Computed values

At the rev-vdW-DF2 level, the reaction CO* → C* + O* on Mo(110) precovered with 2.3 acac per nm² (1.75 nm² cell, acac: acetylacetonate) (remark: this method missed its lab check on clean surfaces' barriers; the layer has a lower arrangement that the search missed) shows an activation energy from the adsorbed reactant of 0.80 eV and an E_a of the reverse step, with the products adsorbed apart as the reference of 2.63 eV. According to PBE0-D3(BJ)/SMD//B3LYP-D4 with no outer waters, the aqueous conversion of [Fe(C6H5O7)(OH)(H2O)2]²⁻ (octahedral, quintet, ligand bound by 1 alcohol OH and 2 carboxyl O, protonated at coordinated alcohol O) to [Fe(C6H5O7)(OH)(H2O)]²⁻ (trigonal bipyramidal, quintet, ligand bound by 1 alcohol OH and 2 carboxyl O, protonated at coordinated alcohol O) (balanced by liquid water; ligand, in any protonation state: citrate) (remark: not checked against measurements) has a standard-state Gibbs free energy change (25 °C) of -1.5 kJ mol⁻¹. At the r2SCAN+rVV10 level, CHF3 on the wurtzite ZnO (10-10) surface, bare (coverage 0.75 × 10¹⁴ cm⁻², molecular state) shows a shortest bond from adsorbate F to surface Zn of 2.43 Å, a largest Δr(C–F) upon adsorption of 0.023 Å and a largest Δr(C–H) upon adsorption of -0.001 Å. According to ωB97M-V/SMD//B3LYP-D4, the aqueous cleavage of the Si-N bond of Si(SiH3)3-NHSiH3 (a cluster model of silicon-rich nitride) by HF with H3O⁺ (associative reaction path, 1 M etchant as a preformed complex, 3 added explicit waters) (remark: this method missed its lab check; no saddle was found, so a constrained structure stands in for it) has a relative electronic energy of TS2 (Si-N scission, separated reactants as zero) of -57.3 kJ mol⁻¹. According to r2SCAN+rVV10 on r2SCAN geometries, one impact of a neutral 50 eV Ar atom on Si(100)-(2×1), with one F on each dimer atom (incident at 75° from the normal, on a line that passes 0.63 Å from F 1.5 Å above the top and 1.83 Å from F 1.5 Å above the top, slab at 0 K) (remark: not checked against measurements; an atom too slow to escape was removed all the same; one trajectory, not a mean) has an energy of the relaxed post-impact slab and all outgoing species at rest, relative to the initial slab plus the isolated projectile of 8.98 eV. According to HSE06 ΔSCF on r2SCAN+rVV10 geometries, a Cl atom (in Cl4W; bonded to W, and to Hf of the surface; Cl-W 2.64 Å, Cl-surface Hf 2.59 Å) of the adsorbed product of the step O-H* + WCl5 → O-WCl4* + HCl on hydroxylated monoclinic HfO2(-111) surface (2.3 terminal OH/nm², 2.3 bridging OH/nm²) (adsorbed at a surface density of 0.76 × 10¹⁴ per cm²) (remark: its lab check passed, but had no case like this; the product may have lower forms) has a Cl 2p3/2 core ionization energy (relative to the vacuum level of the surface with no adsorbate, calibrated using one experimental peak) of 203.69 eV. According to rev-vdW-DF2 on r2SCAN+rVV10 geometries, one Ta atom on free-standing single-layer 1H-MoS2 with 3 vacant S columns around one ring (remark: the same calculation in r2SCAN+rVV10 missed its lab check; at its deepest site the atom has taken the place of one Mo, which it pushed off) has an adsorption energy at the most stable site, relative to the isolated atom (positive = bound) of 8.27 eV and a ΔE_min (ref. adatom on pristine sheet) of -5.11 eV. At the HISS level, C_Si near the Si3N4/Si(001) interface (z = 3.8 Å into Si, with z = 0 at interface 1) (remark: one site in one model; shallow levels aren't counted) shows a q for all E_F within the Si band gap of 0.00 e. According to r2SCAN+rVV10 on r2SCAN geometries, interstitial Co in amorphous Al2SiO5 (q = -1, midgap Fermi level, mean over the most stable site in each supercell) (remark: not checked against measurements; a learned potential made the glass) has a solution energy relative to bulk Co of 3.69 eV and an incorporation energy relative to an isolated Co atom of -1.20 eV. At the PBEsol level, Fe-substituted AlN in the rocksalt structure (Fe cation-site fraction 4.17%) (0 GPa, Al46Fe2N48 quasirandom supercell, single configuration) (remark: the same calculation in r2SCAN+rVV10 missed its lab check; a structure wasn't relaxed in its final electronic state) shows an energy above the wurtzite phase of 195.3 meV per formula unit. According to LDA, polar orthorhombic (Pca21) ZrO2 with Y on 3.12% of the cation sites, Gd on 3.12% of the cation sites and compensating vacancies on 1.56% of the O sites (stress-free, one quasi-random Zr30YGdO63 cell, lowest unconstrained path found for polarization reversal in 32 formula units) (remark: not checked against measurements) has a polarisation switching barrier of 25.0 meV per formula unit. At the r2SCAN+rVV10 level, a single P adatom on Au(111) shows a shortest distance to an Au atom at the transition state of the lowest-barrier hop of 2.31 Å, a height above the topmost atom of the clean surface at the saddle point of the lowest-barrier hop of 1.56 Å, a Bader charge at the saddle point of the lowest-barrier hop of 0.16 e and an abs(m_s) of the adatom from Hirshfeld partitioning, saddle point of the lowest-barrier hop of 0.00 Bohr magnetons. At the RPBE on r2SCAN geometries level, substitutional hafnium on an zirconium site in a-Ni50Zr50 (mean value over the sites sampled) (remark: the same calculation in r2SCAN missed its lab check; a learned potential made the glass; only 2 sites gave a value; sites were chosen for an easy hop of the host's atom) shows a relative activation energy for vacancy hopping vs Zr (barrier difference less binding) of 0.08 eV. According to r2SCAN, a substrate-free layer, 1.27 nm thick, parallel to the (10-10) plane of titanium in P63/mmc (atomic layers: 10, termination: Ti (both surfaces), as-cut outer layer spacing: 0.85 Å) (remark: this method missed its lab check on elements' work functions; magnetic here, unlike the bulk, perhaps spuriously) has an electron work function of 4.12 eV. According to r2SCAN on r2SCAN+rVV10 geometries, a surface O atom (bonded to Si, and to Al of the adsorbate; 0.3 Å below the adsorbate-free surface's top heavy atom) beside the adsorbed product of the step O-AlEt2* → O-Al(CH2CH2)* + C2H6 (earlier: AlEt3 monomer binds at O-H and loses Et as C2H6) on α-cristobalite SiO2(101) slab with single (Q3) silanols at a coverage of 4.9 nm⁻² (adsorbed at a surface density of 0.61 × 10¹⁴ per cm²) (remark: the product may have lower forms) has a ground-state partial charge on O from Bader analysis of -1.64 e and a Bader charge on O in the core-hole state, including the charge of the hole of -0.90 e. At the r2SCAN ΔSCF on r2SCAN+rVV10 geometries level, a Cl atom (in Cl3Ti; bonded to Ti, and to Zr of the surface; Cl-Ti 2.38 Å, Cl-surface Zr 2.76 Å) of the adsorbed product of the step O-H* + TiCl4 → O-TiCl3* + HCl on surface-hydroxylated m-ZrO2(-111) (4.5 OH_br/nm²) (adsorbed at a surface density of 0.75 × 10¹⁴ per cm²) (remark: not checked against measurements; the product may have lower forms) shows a Cl 2p3/2 binding energy minus that of Cl bonded to Ti in gaseous TiCl4 of -2.66 eV, a Cl 2p3/2 binding-energy shift excluding final-state relaxation, relative to Cl bound to Ti in gaseous TiCl4 of -1.54 eV and a screening contribution to the Cl 2p3/2 binding energy shift with respect to Cl bound to Ti in gaseous TiCl4 of -1.12 eV.